Computed values

We ran G0W0 with the Bethe-Salpeter equation (from r²SCAN) on monoclinic AgSbTeO2F6 [P2_1/c] and found that its calculated optical band gap (G0W0-BSE) is 3.92 eV, its lowest zero-momentum exciton energy EX (G0W0/BSE) is 3.92 eV and its calculated binding energy of the exciton associated with the optical gap is 1.16 eV.
We ran r²SCAN+U+rVV10 on CdI2-type NiO2 and found that its heat of formation is -0.67 eV atom⁻¹.
We ran r2SCAN meta-GGA on the (10-11) surface of HfSn15S32 [R-3m] and found that its specific surface energy is 0.40 J m-2.
We ran the study of a defect (r²SCAN, against HSE06's band edges) on a Ti atom occupying a Si lattice site (Ti_Si) in 8H-SiC and found that its energy of formation of the defect with the Fermi energy at the gap centre, in the growth limit that favours it is 2.34 eV.
We ran r2SCAN meta-GGA on cubic AgS2 [Pa-3] and found that its atomic volume is 19.8 Å^3/atom.
When orthorhombic Sr2CdAs2 [Cmc2_1] is calculated with r2SCAN meta-GGA, the energy cost of the most favourable interchange of two atoms of different species is 2.32 eV.
When monoclinic BaSiO3 [P2_1/c] is calculated with G₀W₀@r²SCAN, the calculated Eg^QP (G₀W₀) is 7.73 eV.
When a neutral vacant Te site (Va_Te) in hexagonal Ac4Pt3Te [P6_3/mmc] (μ_Te at the Te-rich limit) is calculated with r²SCAN+rVV10, the E_form is 4.07 eV.
We ran spin-polarised G₀W₀@r²SCAN (with r²SCAN+U's spin-orbit coupling added) on ilmenite-type NiMnO3 (start: r²SCAN) and found that its r2SCAN+G0W0 band gap with SOC is 2.41 eV, its CBM spin splitting (G0W0+SOC, r²SCAN starting point) is 0.12 eV and its spin-orbit-corrected offset of the lowest empty d level above EC in single-shot GW starting from r2SCAN is 0.00 eV.
When the (010) surface of U2Tc [Cmmm] is calculated with RPBE, the RPBE ΔE_ads(*N) is -1.31 eV.
We ran r²SCAN+rVV10 on monoclinic Hf2Ti2N3 [C2/m] and found that its degree of elongation of the equilibrium particle shape is 1.06, its degree of flatness of the equilibrium particle shape is 1.039, its area fraction of the dominant facet family in the Wulff shape is 65 %, its area-averaged γ of the equilibrium crystal shape (ECS) is 2.09 J m-2, its ΔEf (5 nm particle) is -1.593 eV atom⁻¹ and its Wadell sphericity of the Wulff polyhedron is 0.84.
When cubic Hf6Co16Ge7 [Fm-3m] is calculated with r²SCAN+rVV10, the K0 is 194 GPa.
When the (1 1 0) orthorhombic LiMg2Ag2 surface [Cmcm] is calculated with r2SCAN meta-GGA, the WF is 3.25 eV.
We ran r²SCAN+rVV10 on Na3Sr3GaAs4 [P63mc] and found that its total magnetic moment per atom is 0.00 μB per atom.
We ran r2SCAN meta-GGA on the (123) surface of Fe5Ni6Ge [Immm] and found that its WF is 4.84 eV.
We ran r2SCAN meta-GGA on the (10-10) hexagonal SrAu5 surface [P6/mmm] and found that its specific surface energy is 0.88 J m-2.
When the (1 0 -1) monoclinic Ti3NiSi3 surface [C2/m] (NSP calculation) is calculated with r2SCAN meta-GGA, the WF is 3.83 eV.
We ran GGA-PBEsol on orthorhombic Ta5B6 [Cmmm] and found that its K0 is 308 GPa.
We ran r2SCAN meta-GGA on rhombohedral Nb3C2 [R-3m] and found that its heat of formation is -0.64 eV atom⁻¹.
When triclinic Nb48BeSi15 [P1] is calculated with r2SCAN meta-GGA, the heat of formation is -0.45 eV atom⁻¹.
We ran r2SCAN meta-GGA on trigonal Co7Ni2 [P-31m] and found that its K0 is 218 GPa.
When a neutral vacant O site (Va_O) in triclinic Al17O21N3 [P1] (μ_O at the O-rich limit) is calculated with r2SCAN meta-GGA, the E_form is 6.94 eV.
We ran r2SCAN meta-GGA on the (2 0 -1) monoclinic Hf2CoGe2 surface [C2/m] (NSP calculation) and found that its specific surface energy is 1.65 J m-2.
We ran r²SCAN+rVV10 on monoclinic Al2Te5 [C2/m] and found that its heat of formation is -0.38 eV atom⁻¹.